{"compound": "Ni17Rh2O20", "space_group": "P-1", "method": "r2SCAN+U", "G [GPa]": 98, "Young's modulus [GPa]": 254}
{"compound": "NaTaW3O12", "space_group": "C2", "method": "HSE06", "average volume per atom [Å^3/atom]": 14.3}
{"compound": "Dy2Ge3O9", "space_group": "P-1", "method": "a search for surface states (r2SCAN)", "remark": "4f levels left out", "calculated total in-gap energy width of surface states [eV]": 0.55, "calculated extension of filled surface states into the gap from the valence band edge [eV]": 0.52, "calculated in-gap extent of unoccupied surface states below the bulk CBM [eV]": 0.03}
{"compound": "TaCoB", "space_group": "Pnma", "method": "r²SCAN", "remark": "the magnetic order is undecided", "maximum local moment m_max [μB]": 0.37, "magnetic polarization J [T]": 0.15, "absolute value of the spin polarization at E_F [%]": 5, "min(E_non-FM) − E_FM [meV per magnetic atom]": 1}
{"compound": "Pt2W3O12", "space_group": "Cmm2", "method": "r²SCAN", "crystallographic density D_x [g/cc]": 9.20, "formation energy ΔE_cp relative to the most competing phases [meV per atom]": 216, "cohesion energy [eV per atom]": 5.67}
{"compound": "Ca3Ga3SbSi2O14", "space_group": "P321", "method": "G₀W₀@r2SCAN (with r2SCAN's spin-orbit coupling added)", "calculated minimum direct band gap (G0W0+SOC) [eV]": 6.65, "calculated ΔE_g (direct minus fundamental, SOC-corrected G0W0) [eV]": 0.07}
{"compound": "CoZn3", "space_group": "I4/mmm", "system": "(116) slab", "method": "r2SCAN+rVV10", "surface energy [J/m²]": 1.62}
{"compound": "PbZr11N16", "space_group": "Pm", "method": "r²SCAN", "total magnetic moment per atom [Bohr magnetons per atom]": 0.00}